First-principles data

| Formula | System | Theory | Remark | Result |
|---|---|---|---|---|
| non-crystalline In–Ga–Zn oxide with [In]:[Ga]:[Zn] = 1:4:1 | O atom (bonded to 3 Ga; 3.77 Å from the defect) at interstitial H (charge +1; as a hydroxyl; nearest metals Ga at 2.4 Å, In at 2.8 Å, Ga at 2.8 Å, Ga at 3.0 Å and In at 3.1 Å) | LAK on r²SCAN geometries | such values missed their lab check; a learned potential made the glass | ¹⁷O quadrupole coupling C_Q (eQV_zz/h) 4.67 MHz |
| otherwise bare Ge(001)-(2×1) | reaction F* + H* → HF(g) (recombinative desorption) at the two atoms of one dimer (Ge-F and Sn-H), 2.56 nm² cell | rev-vdW-DF2//r²SCAN+rVV10 | not checked against measurements | reaction energy to the separated products 0.88 eV; reaction energy, final state = products on the surface before desorption 0.72 eV; desorption energy of the gas-phase product 0.16 eV |
| transition state of the gas-phase reaction MoH2Cp2 + Si(NH2)(OSiH3)3 → MoH(NH2)Cp2 + SiH(OSiH3)3 | singlet path; second reactant: a molecular model of an amino group on oxide; surface modeled: silicon oxynitride | ωB97X-D3(BJ) | - | r_Si–H (forming bond) 1.53 Å; Mayer bond order (MBO) of the Si–H bond being formed 0.69 |
| antimony telluride | struck Te lattice atom, tetradymite structure, bonded to 6 Sb, 140-atom cell at 0 K, at r2SCAN+rVV10's lattice, kicked about 3° off [11-20], 45° from pointing at a bonded neighbour, on a line that passes 0.2 Å from the Te atom 4.3 Å ahead, one trajectory after a recoil of 22.6 eV | r²SCAN molecular dynamics | - | time of maximum potential energy 252.1 fs; PKA displacement at the potential energy maximum 3.08 Å; minimum Sb–Sb distance reached in the cell 2.91 Å; d_min(Sb–Te) reached in the cell 2.36 Å; minimum Te–Te distance reached in the cell 2.04 Å |